First-principles data

SnGe<sub>4</sub>Se<sub>4</sub>Te (R3m), (11-20) surface, film thickness 8.0 Å by HSE → γ<sub>surf</sub> 0.19 J m⁻²
intermetallic Ta<sub>3</sub>W (P4/mmm), Hf substituting for W, on 1 of 8 sublattice sites by r²SCAN → substitution energy 0.54 eV